DFT results

Task: estimate the r2SCAN result for the (010) face of Se1 Te1 [No. 19] (6.6 Å film).
Answer: computed E_gap 0.67 eV
When bulk Se0.5Te0.5 (alloy, P3121) is measured, the optical gap is 0.75 eV (approximate, nominal composition, optical absorption).